Calculated properties

## ordered LiIn$_{0.5}$Al$_{0.5}$ (Pmma), (011) slab
r2SCAN results
WF: 3.17 eV

## CaIn$_{4}$Pb$_{4}$ (I4/mmm), (001) slab
r2SCAN results
WF: 3.75 eV

## Ti$_{2}$InN MAX phase, (10$\bar{1}$0) slab
r2SCAN results
WF: 3.86 eV

## Sr$_{4}$Ru$_{3}$O$_{10}$ (Cmce), (100) slab
r2SCAN results
WF: 2.00 eV

## terbium iron germanide (TbFe6Ge4) (#166), (10-11) slab
r2SCAN results
WF: 3.47 eV

## VTc$_{2}$Si (P4/mmm), (102) slab
PBEsol results
WF: 4.71 eV

## Hf$_{2}$N (P4$_{2}$/mnm), (101) slab
r2SCAN results
WF: 3.29 eV

## FeCoSi$_{2}$ (P2$_{1}$/m), (011) slab
r2SCAN results
WF: 4.55 eV